Calculated properties

We ran PET-OMat-S+D3(BJ) (machine-learned potential) on GaInSe2 (No. 160) and found that its V/N is 27 Å3/atom.